DFT results

* Zn2GaAl3O8 (R-3m): r²SCAN lowest zone-centre optic mode frequency (negative when imaginary) 186.1 1/cm, lattice thermal conductivity (κ_xx + κ_yy + κ_zz)/3 at room temperature 26.34 W/(m K), lattice thermal conductivity κ_⊥ (normal to c) at room temperature 25.67 W/(m K), c-axis component of the lattice thermal conductivity tensor at room temperature 27.68 W/(m K), average κ_L at room temperature (isotopically pure) 26.98 W/(m K)